Calculated properties

According to HSE06 (partly with r²SCAN force constants) + T-matrix and Boltzmann transport, Co_i in wurtzite aluminum nitride (P6_3mc, hexagonal) (defect conc. 1E20/cm3, q = +1, 2 unpaired e⁻, excl. free-carrier scattering) (remark: the same calculation in r2SCAN missed its lab check on dopants that give free carriers; the defect's scattering is probably a little low; leaves out scattering by the defect's spin or reorientation) has a κ_lat perpendicular to c at 300 K of 160 W/(m K) and a κ_L ∥ c at 300 K of 149 W/(m K). At the HSE06 hybrid DFT level, an O vacancy with added Cl near the interface of amorphous HfO2 on amorphous SiO2 (1.2 Å into the amorphous HfO2 from interface 1) (remark: one site in one model; shallow levels aren't counted; includes a wider rearrangement of the stack) shows a preferred charge state for a Fermi level at the valence band top of amorphous HfO2 of 1 e and a thermodynamically stable charge state for E_F at the a-HfO2 CBM of -1 e. According to r2SCAN meta-GGA, a Zn atom (bonded to 4 O; 3.11 Å from the defect) at interstitial H (charge +1; as a hydroxyl; nearest metals Zn at 2.2 Å, In at 2.5 Å, In at 2.7 Å, Zn at 2.8 Å and Zn at 2.9 Å) in amorphous In-Zn oxide (In:Zn = 1:2) (remark: such values missed their lab check; a learned potential made the glass) has a C_Q(⁶⁷Zn) of -7.3 MHz and a quadrupolar asymmetry parameter η_Q of 0.83. At the r2SCAN meta-GGA level, Se_Ta at the unstable stacking fault along the 1/2[1-11] slip path on (110) in tantalum metal (Im-3m, cubic) shows a Bader charge of Se at the site nearest the fault plane of -1.20 e, a d_min(Se–X) at the site nearest the fault plane, X = any neighboring atom of 2.741 Å, a QTAIM charge of Se at a site remote from the fault of -1.12 e, a Se nearest-neighbour distance far from the fault plane of 2.874 Å and a relaxation volume far from the fault of -1.5 Å^3. At the RPBE//r²SCAN+rVV10 level, the reaction Sn(OH)2* + F* + H2O(g) → Sn(OH)3* + HF(g) at a top Sn atom (originally bonded to 6 F) on SnF4(001) (in-plane supercell area: 1.65 nm2) (remark: not checked against measurements) shows a ligand uptake energy (negative = exothermic) of -0.12 eV. According to r²SCAN+rVV10, the reaction O-SiH(NMe2)2* + H2O → O-SiH(NMe2)(OH)* + HNMe2 (co-reactant's ligand exchange; following O-H* + SiH(NMe2)3 → O-SiH(NMe2)2* + HNMe2; the grafted Si is bonded to one O of the surface) on monoclinic HfO2(-111) bearing 2.3 terminal OH and 2.3 bridging OH per nm² (hydroxylated) (computational cell spanning 1.31 nm^2) (remark: not checked against measurements; the by-product is still bonded) has a net energy change for adsorption plus surface reaction, starting from separated reactants and excluding product desorption of -0.97 eV. At the HSE06 hybrid DFT level, Ta_i in wurtzite beryllia (P6_3mc, hexagonal) (remark: a lower state may be missing; spin-orbit coupling matters here, and is left out; less sure for a partly filled d or f shell; the host's gap may be too narrow; the guest may have taken a host atom's site; this method missed its lab check) shows a (+3/+4) level relative to the valence band maximum of 2.76 eV, a (+3/+4) level's depth below the conduction band minimum of 6.80 eV, a (-1/+1) level relative to the valence band maximum of 6.83 eV and a (-1/+1) level's depth below the conduction band minimum of 2.74 eV. At the r²SCAN+rVV10//rev-vdW-DF2 level, CH2C(O)CHCC(ads) → CHC(O)CHCC(ads) + H(ads) on RuAl(110) with mixed Al/Ru termination (remark: not checked against measurements; the slab's lower magnetic state isn't used) shows a reaction energy at infinite separation of the adsorbed species of -0.06 eV. According to PBEsol on r²SCAN geometries, one impact of a neutral 25 eV Ar atom on H-passivated Si(111) (one H per top-layer Si) (normal incidence, aim point 0.1 Å from the highest-lying Si, line–atom distances 0.10 Å (H, 1.5 Å above top) and 0.10 Å (Si, at top), 0 K slab, at the peak of the force on the projectile) (remark: not checked against measurements; one trajectory, not a mean) has an E_pot − E_pot(slab at rest, projectile at ∞) of 7.07 eV. At the rev-vdW-DF2//r²SCAN+rVV10 level, Ge(100)-(2×1) passivated with one H per dimer atom (two per dimer) at an adsorbed HF coverage of 0.8 per nm² (in-plane supercell area: 1.28 nm2) (remark: a rebuilt layer, which a real surface needn't reach; r2SCAN+rVV10 missed its lab check on level shifts) shows a vacuum-level shift ΔE_vac from the unmodified surface, with the slab-interior potential as reference of 0.27 eV. According to r²SCAN with semicore states, an In atom (bonded to 5 O at 2.07 to 2.23 Å) (the lower in coupling of 2 such) in amorphous mixed oxide of indium, gallium and zinc in the atomic proportions 2:1:2 (undefected host, quenched structure no. 5) (remark: such values missed their lab check, which had only other elements; a learned potential made the glass) has a quadrupole coupling constant C_Q of ¹¹⁵In of -216 MHz. According to LDA on r²SCAN+rVV10 geometries, a shorted capacitor of wurtzite Al0.67Sc0.33N (0001) on Pt(111) and under Hf-ended HfN(111) (8 cation planes thick, ordered alloy with zigzag chains of the rarer cation, fcc Pt and rock-salt HfN strained to fit the film, abrupt single-domain model) (remark: not checked against measurements) has an excess energy of the P↑ state over the P↓ state of 1.95 J/m². According to CCSD(T)//ωB97X-D3(BJ), the exchange reaction SnCl2(g) + SiH2I2(g) → SnClI(g) + SiH2ClI(g) (remark: not checked against measurements; its basis overbinds saddles with such heavy atoms, so the barrier is probably too low) has an enthalpy of activation at 298 K (singlet pathway, from separated reactants) of 34.5 kJ/mol. At the ωB97X-D3(BJ) level, the gas-phase reaction CoCp2 + Si(OH)3(Si(OH)3) → Co(Si(OH)3)Cp + Si(OH)3(cyclo[CHCHCHCHCH]) (second reactant: a molecular model of an oxygen vacancy, which is an Si-Si bond; surface modeled: silica) (remark: another of the model's groups binds in the highest saddle, which may lie too low) shows a transition-state entropy at 298 K and 1 bar (relative to the separated reactants, doublet path, step 2 of 2) of -220.7 J/(mol K) and a zero-point contribution to the transition-state enthalpy (relative to the separated reactants, doublet path, step 2 of 2) of 12.7 kJ/mol. At the transition-state theory on rev-vdW-DF2//r²SCAN+rVV10 level, the reaction WCl5 → WCl4* + Cl* (dissociative adsorption) on bare Cu(100) (1.01 nm² cell) (remark: r2SCAN+rVV10 missed its lab check on barriers) shows a base-10 logarithm of the rate constant (s⁻¹) at 100 °C, with the adsorbed state as the initial state of 9.9, a base-10 logarithm of the rate constant (s⁻¹) at 200 °C, with the adsorbed state as the initial state of 10.6, a base-10 logarithm of the rate constant (s⁻¹) at 300 °C, with the adsorbed state as the initial state of 11.0 and a base-10 logarithm of the rate constant (s⁻¹) at 400 °C, with the adsorbed state as the initial state of 11.3. According to HSE06 (relaxed in HSE06), one H₂O impurity, intact or dissociated to a hydroxyl pair, in a-In-Zn-O (In:Zn = 1:3) (n-type conditions (E_F at the CBM), referenced to water vapour) (remark: a learned potential made the glass; not checked against measurements, and a related check on crystals missed; without dispersion) has a formation-energy standard deviation over sites beside voids, charge 0, dissociated as 2 OH of 0.32 eV.